ZrO2 (polar orthorhombic Pca2₁) doped with Ca on 3.12% of the cation sublattice and charge-balanced by vacancies on 1.56% of O sites, -1% biaxially strained (111) film, disorder represented by a single Zr31CaO63 SQS, concerted polarization flip, polar and spacer layers exchanging roles
functional: HSE06 on r2SCAN+rVV10 geometries
remark: not checked against measurements
polarization switching barrier: 39.1 meV per formula unit

wurtzite AlN co-doped with Zn (16.7% of cation sites) and Si (16.7% of cation sites), σ = 0, Al32Zn8Si8N48 SQS (one configuration), lowest path found for P reversal of 48 f.u., no constraint on the path
functional: LDA
remark: not checked against measurements
polarization switching barrier: 93.7 meV per formula unit